Simulation summary

| Compound | Case | Functional | d_min(Au-Au) in the cluster [Å] | Shortest bond length to surface W [Å] | Cluster charge by Bader (QTAIM) partitioning [e] | Total Hirshfeld spin moment of the cluster [μB] | Metal–support adhesion energy of the whole cluster, with the free cluster held in its adsorbed shape (positive if bound) [eV] |
|---|---|---|---|---|---|---|---|
| a 6-atom Au cluster on W(110), with half a layer of O in threefold hollows (2×1) | lowest heaped or upright form | r2SCAN+rVV10 | 2.66 | 2.71 | -1.41 | 0.0 | 11.30 |